Calculated properties

[HSE06 hybrid DFT] interstitial C in a stack of amorphous HfO2 and amorphous SiO2 between TiN(001) electrodes with 1.7 more O per nm², in the electrode's outer plane at interface 1 (with the amorphous HfO2), 8.6×10¹³ per cm² (remark: one site in one model): Q_Bader(C) = -0.89 e